Calculated properties

crystal, space group, case, method, remark, result
ScLuTa2O8, P2, -1.5% uniaxial strain along [001], DFT (PBEsol), -, m_h* (harmonic average over directions) 2.232 m0
Mg3Hf2O7, Cmc2_1, "ε_biax = +4.5% in the (001) plane, all other strains zero", LAK, -, m_h* (harmonic average over directions) 0.981 m0
Sr2HfTiO6, Amm2, -, DFT (PBEsol), doubtful, m_h* (harmonic average over directions) 1.329 m0
Sc4Al3N7, R3m, -, r2SCAN meta-GGA, -, m_h* (harmonic average over directions) 0.456 m0; relative energy vs. the R-3m ordering with 29% heteroatomic pairs 0.191 meV atom⁻¹
HfGe3O8, P2, -, SCAN, doubtful, m_h* (harmonic average over directions) 1.918 m0
LuTaO4, P-4m2, -, DFT-LDA, -, m_h* (harmonic average over directions) 1.419 m0
MgBi2TiO6, R3, -0.8% biaxial strain in the (0001) plane, RPBE, doubtful, m_h* (harmonic average over directions) 2.299 m0
Cd5PbS6, Cm, keeping the Cd5HgS6 lattice, DFT (PBE), doubtful, m_h* (harmonic average over directions) 1.800 m0
ordered ZnSe0.6Te0.4, Imm2, +1% [001] uniaxial strain, r2SCAN meta-GGA, -, m_h* (harmonic average over directions) 0.392 m0; strain energy per atom 0.332 meV atom⁻¹; uniaxial stress σ (positive in tension) 0.483 GPa
HgBr2, -, isolated sheet, r2SCAN meta-GGA, doubtful, m_h* (harmonic average over directions) 1.136 m0
Cs2LiInCl6, P4/mmm, -0.8% biaxial strain in the (001) plane, DFT (PBEsol), -, m_h* (harmonic average over directions) 1.665 m0; strain energy per atom 0.942 meV atom⁻¹; average in-plane stress (σ_xx + σ_yy)/2 (tensile > 0) -0.517 GPa
ordered ZnSe0.8Te0.2, I-4m2, -, DFT-LDA, -, m_h* (harmonic average over directions) 0.209 m0
Mg6STe5, Cm, -, DFT (PBE), -, m_h* (harmonic average over directions) 0.534 m0
GaLu3O6, R3, -, DFT (PBEsol), doubtful, m_h* (harmonic average over directions) 3.175 m0
PbGeTi2O6, P4/mmm, at 20 GPa, DFT (PBEsol), -, m_h* (harmonic average over directions) 0.367 m0
Ba2CaTi3O9, Amm2, (001)-plane biaxial strain: -0.75%, DFT (PBEsol), -, m_h* (harmonic average over directions) 1.249 m0
ZnGeN2, R-3m, (10-10)-plane biaxial strain: +1%, r2SCAN meta-GGA, doubtful, m_h* (harmonic average over directions) 0.619 m0
B2NP, P-6m2, at 4.5 GPa, GFN1-xTB (tight binding), doubtful: it relaxed to a cell whose proportions differ from the given one's by over 8%, m_h* (harmonic average over directions) 0.205 m0
CdSnO2, P2_1/m, at p = 4 GPa, DFT (PBE), -, m_h* (harmonic average over directions) 0.849 m0
Lu2YSc3O9, P3m1, (0001)-plane biaxial strain: +1.5%, DFT (PBEsol), -, m_h* (harmonic average over directions) 0.939 m0; strain energy per atom 4.559 meV atom⁻¹; average in-plane stress (σ_xx + σ_yy)/2 (tensile > 0) 4.274 GPa
Cs2GeSe3, C2/m, -, r2SCAN meta-GGA, -, m_h* (harmonic average over directions) 1.683 m0
ordered PbS0.5Se0.5, -, "isolated sheet, biaxial in-plane strain ε = +0.5%", r2SCAN meta-GGA, doubtful, m_h* (harmonic average over directions) 0.199 m0
tetragonal PbTiO3, P4mm, -2.4% biaxial strain in the (110) plane, r2SCAN meta-GGA, -, m_h* (harmonic average over directions) 0.501 m0; strain energy per atom 9.649 meV atom⁻¹; average in-plane stress (σ_xx + σ_yy)/2 (tensile > 0) -5.056 GPa
VNi2AlO6, R3, -, r2SCAN meta-GGA, doubtful, m_h* (harmonic average over directions) 2.686 m0
MgSnO2, P21/m, "+1% uniaxial strain along [010], other dimensions held", DFT (PBEsol), -, m_h* (harmonic average over directions) 1.189 m0; strain energy per atom 0.195 meV atom⁻¹; uniaxial stress σ (positive in tension) 0.721 GPa
MgAl2S4, Fd-3m, -, DFT (PBEsol), -, m_h* (harmonic average over directions) 0.802 m0
Ba2SrTi3O9, Cmmm, "-3.6% uniaxial deformation along [010], cell otherwise fixed", DFT (PBE), doubtful, m_h* (harmonic average over directions) 1.159 m0; strain energy per atom 17.36 meV atom⁻¹
ordered Ge0.5Si0.5O2, I-4, (110)-plane biaxial strain: +1.2%, DFT (PBEsol), doubtful, m_h* (harmonic average over directions) 4.922 m0
Sn3GeSi2N8, Pm, -, DFT-LDA, doubtful, m_h* (harmonic average over directions) 1.642 m0
MgGeN2, P3m1, -1% biaxial strain in the (0001) plane, DFT (PBEsol), doubtful: the gap is so narrow that the bands may be inverted, m_h* (harmonic average over directions) 0.420 m0
Pb2ZrTiO6, I4/m, -, DFT (PBEsol), -, m_h* (harmonic average over directions) 0.644 m0
K5SCl3, P-62m, -, revPBE, doubtful, m_h* (harmonic average over directions) 2.049 m0